Within DFT (r2SCAN), orthorhombic Ni₂TaSi in Pnma, No. 62 is found to have a crystallographic density Dx of 10.76 g/cc, an E_compound − E_competing phases of 104 meV/atom, a cohesive energy of 6.01 eV per atom and a total DOS at the Fermi energy of 0.65 per eV per atom.

Within LDA+U, by the generalised Bloch theorem, rhombohedral LiMnP in R3̄m, No. 166 is found to have a spin-spiral period from the generalized Bloch theorem of 12 angstrom.

tetragonal GeSi₂O₂ in P4₂/mcm, No. 132 was studied in DFT (r2SCAN), where its crystallographic density Dx equals 3.02 g/cc, its E_compound − E_competing phases equals 303 meV/atom and its cohesive energy equals 5.29 eV per atom.

Experiment gives V2WO7 (monoclinic, C2) a density of 5.41 g/cm³ (directly measured, not X-ray). Within r2SCAN+U+rVV10, monoclinic V₂WO₇ in P2₁, No. 4 is found to have a crystallographic density Dx of 6.22 g/cc and an E_compound − E_competing phases of 29 meV/atom.

Within PBEsol+DMFT at 600 K with a fixed double counting, LiMnRh4Al6 in P-3m1 (double counting: fixed, bands: pbesol, kelvin: 600) is found to have a minimum of the magnetic-ion character at the VBM and at the CBM (DMFT, 0 if gapless or if the gap is set by a wide band) of 0.00 %.

Within r2SCAN+U, tetragonal MnTeO₄ in I4₁md, No. 109 is found to have an energy of the lowest non-altermagnetic order relative to the lowest altermagnetic order of -62.4 meV per magnetic atom.

orthorhombic NiCoGeO₄ in Imma, No. 74 was studied in r2SCAN+U, where its energy lowering from the most stable collinear to a spiral spin structure equals 0.0 meV per magnetic atom, its twist rate of the spin spiral equals 0 ° per nm and its angle away from parallel or antiparallel alignment for the spiral's nearest rotating spins equals 0.00 °.

Within r2SCAN+rVV10, tetragonal MoO₃(SeO₂)(NO₂) in I4cm, No. 108 (remark: the magnetic order is undecided) is found to have a maximum atomic magnetic moment μ_max of 0.15 Bohr magnetons, a magnetization of 0.07 T and a Fermi-level spin polarization magnitude of 91 %.

Mn3FeTe6 in P-31c was studied in DFT (r2SCAN), where its atomic volume equals 26.2 Å3/atom.

Within DFT (r2SCAN), orthorhombic nickel germanide in Pnma, No. 62 is found to have a formation energy per atom of -0.26 eV per atom.

trigonal V₂Cr₃Si in P3̄m1, No. 164 was studied in DFT (r2SCAN), where its crystallographic density Dx equals 6.24 g/cc, its E_compound − E_competing phases equals 63 meV/atom, its cohesive energy equals 4.31 eV per atom and its total DOS at the Fermi energy equals 0.48 per eV per atom.

LiZn2ScS4 in P-3m1 (temperature: 1200) was studied in PET-MAD, by classical dynamics at 300 K, where its linear thermal expansivity at room temperature by molecular dynamics using a universal machine-learned force field equals 16.3 ×10⁻⁶ K⁻¹.